When substitutional N on the O site in amorphous In-Ga-O (In:Ga = 3:1) (at an O site with original bond lengths of 1.93 and 1.93 Å (Ga–O) and 2.13 Å (In–O)) is calculated with HSE06 (relaxed in HSE06) (remark: a learned potential made the glass; not checked against measurements, and a related check on crystals missed; one site in one model), the correlation energy U is -0.55 eV. We ran B2GP-PLYP-D3(BJ)//ωB97X-D3(BJ) on electron-impact ion-pair formation from gas-phase AlCl3(OH2) giving AlCl2(OH2)⁺ and Cl⁻ (remark: not checked against measurements) and found that its thermochemical threshold E<sub>th</sub>(0 K) is 7.95 eV. We ran ωB97M-V//ωB97X-D3(BJ) on F-atom loss on electron ionization of gaseous MoHF<sub>2</sub> (products: MoHF⁺ + F + 2 e⁻) (remark: not checked against measurements) and found that its thermochemical threshold E<sub>th</sub>(0 K) is 13.82 eV. We ran transition-state theory on optB88-vdW//r2SCAN+rVV10 on the reaction [C4H3S]* + Ru(EtCp)2 → EtCp* + [C4H3S]Ru(EtCp)* (Ru(EtCp)2 = bis(ethylcyclopentadienyl)ruthenium) at a full inhibitor layer of thiophene (bound by thiophene → C4H3S* + ½ H2; 3.9 per nm²), less one molecule per cell, on bare TiN(100) surface (1.78 nm² supercell, gas pressure 10 Pa) (remark: not checked against measurements; from a constrained structure, not a true saddle; with estimated vibrations) and found that its log10 of the surface reaction rate constant relative to the adsorbed state, k in s⁻¹, T = 250 °C is -21.9. We ran optB88-vdW//rev-vdW-DF2 on the reaction Mo(CH2CHCH2)Cp(CO)2(g) + 9 O2(g) → Mo(s) + 10 CO2(g) + 5 H2(g) (remark: this method missed its lab check, putting depositions too far uphill) and found that its electronic energy change of the reaction, ΔE is -36.43 eV, its Gibbs reaction energy at 200 °C, all gases at 1 bar each is -39.58 eV, its Gibbs reaction energy at 300 °C, all gases at 1 bar each is -40.12 eV and its Gibbs reaction energy at 400 °C, all gases at 1 bar each is -40.66 eV. When N migration by the interstitial mechanism in Ti (space group P63/mmc) (in the fastest direction, along [001], under 1 bar of N2, as if the solution stayed dilute and no compound formed) is calculated with r2SCAN + harmonic transition-state theory (remark: this method missed its lab check on diffusivities; beyond the dilute limit, so only a formal value), the log10 P (permeability in atoms/m/s, T = 100 °C) is 42.1, the log10 P (permeability in atoms/m/s, T = 400 °C) is 31.5 and the log10 P (permeability in atoms/m/s, T = 800 °C) is 26.7. We ran DD-r2SCAN on Y<sub>Si</sub> in alpha-quartz SiO<sub>2</sub> (spin state with total moment 2 μB for defect charge +1 and 1 μB for defect charge 0) (remark: it has rearranged away from the named sites; the same atoms are lower as another defect; such values missed their lab check) and found that its vertical emission energy for radiative electron capture at charge state +1 is 5.72 eV, its vertical defect-to-conduction-band transition energy, initial charge 0 is 9.50 eV, its photon energy of vertical emission on hole capture at charge 0, if radiative is 1.08 eV and its Franck-Condon photoionization energy for hole release from charge +1 is 4.86 eV. We ran scalar-relativistic r2SCAN on an isolated neutral B–Zr atom pair (lowest state found, positive when the dipole vector (− to +) points toward Zr) and found that its μ at 1.5 Å separation is 5.84 D, its μ at 1.6 Å separation is 6.13 D and its μ at 1.8 Å separation is 3.60 D.